gaseous HfCpF2, name: (cyclopentadienyl)difluorohafnium by binary-encounter-Bethe (BEB) theory on G0W0 levels//ωB97X-D3(BJ) (remark: not checked against measurements) -> total cross section for ionization by electron impact at 8 eV 0.246 Å², total cross section for ionization by electron impact at 10 eV 0.680 Å², total cross section for ionization by electron impact at 12 eV 1.55 Å², total cross section for ionization by electron impact at 15 eV 2.97 Å², total cross section for ionization by electron impact at 20 eV 6.57 Å², total cross section for ionization by electron impact at 30 eV 11.9 Å²
gaseous Co(CO)2(NO)(PMe3), name: dicarbonyl(nitrosyl)(trimethylphosphine)cobalt by binary-encounter-Bethe (BEB) theory on G0W0 levels//ωB97X-D3(BJ) (remark: not checked against measurements; spin-contaminated) -> total cross section for ionization by electron impact at 8 eV 0.0687 Å², total cross section for ionization by electron impact at 10 eV 0.735 Å², total cross section for ionization by electron impact at 12 eV 1.57 Å², total cross section for ionization by electron impact at 15 eV 3.22 Å², total cross section for ionization by electron impact at 20 eV 8.28 Å², total cross section for ionization by electron impact at 30 eV 16.4 Å²